First-principles data

[r²SCAN] aluminum arsenide [F4̄3m, No. 216], relaxed (111)[112̄] shear, constant hydrostatic P = 4 GPa, stress and strain measured from the pressurized state: shortest Al–As bond length at peak stress among bonds present in the unstrained crystal = 2.41 angstrom, length of the longest original Al–As bond at the stress maximum = 2.48 angstrom